DFT results

compound; case; method; remark; d_min(Al_ads–O_surf) [Å]; max. Al-O bond length (adsorbate-substrate) [Å]; Al–Al bond distance to the substrate surface [Å]; height h above the top non-H atom of the adsorbate-free slab [Å]
(0001)-oriented α-Al₂O₃ with its surface hydroxylated to 15.3 bridging OH per nm²; Al atom (bonded to 3 O and Al of the surface) of the adsorbed product of the step O-H* + (O)2AlCl* → (O)3Al* + HCl (earlier: AlCl3 monomer binds at O-H and loses Cl as HCl, then the grafted group loses Cl as HCl to another O-H), coverage 0.73 per nm²; r2SCAN+rVV10; the product may have lower forms; 1.73; 1.74; 2.68; -0.5